DFT results

Within DFT (PBEsol), In3AlN3Sb (Pmm2) (+3.6% shear strain between [100] and [001]) is found to have an average nearest-neighbour interatomic distance of 2.135 Å, a smallest first-neighbour distance of aluminum of 1.935 Å and a longest center-to-vertex distance in the Al coordination polyhedron of 1.935 Å.